| Crystal | Symmetry | Case | Theory | Result |
|---|---|---|---|---|
| monoclinic ZrS3 | No. 11 | -2.25% axial strain in the [001] direction | HSE06+D3 | longest Zr–X distance (X = first-shell neighbor) 2.714 Å; ⟨ε⊥⟩ 0.201 % |
| monoclinic Ge2ZrF8 | No. 12 | +0.5% axial strain in the [010] direction | r²SCAN+rVV10 | longest Zr–X distance (X = first-shell neighbor) 2.036 Å; ⟨ε⊥⟩ -0.037 % |
| triclinic ordered Hf0.5Ti0.5ZrO | No. 1 | at a pressure of 1.5 GPa | r²SCAN | longest Zr–X distance (X = first-shell neighbor) 2.368 Å; dilatation ΔV/V -0.831 % |
| Zr4HfTaMo2C8 | C2/m | +2% biaxial strain in the (001) plane | r²SCAN | longest Zr–X distance (X = first-shell neighbor) 2.358 Å; ε⊥ (normal to the (001) plane) -1.177 % |